Simulation summary

| crystal | symmetry | method | average electron effective mass [m₀] |
|---|---|---|---|
| orthorhombic Cd2 S4 Se1 Zn3 | Imm2 | rMS-RPBEl | 0.16 |
| tetragonal Br1 Cl1 O2 Sr2 Zn1 | I4mm | r2SCAN | 0.37 |
| monoclinic At6 Ga1 In1 | C2 | BEEF-vdW | 0.22 |
| orthorhombic Be1 Cd2 Mg2 Se5 | Imm2 | r2SCAN | 0.19 |
| trigonal Cd6 Se1 Te5 | P31m | r2SCAN | 0.10 |
| rhombohedral Al1 Ga4 Sb5 | R3m | r2SCAN+rVV10 | 0.03 |
| orthorhombic Bi1 Cs2 Li4 Sb1 | Pmm2 | PBEsol | 0.18 |
| Mg2Zn2STe3 | Cm | PBEsol | 0.16 |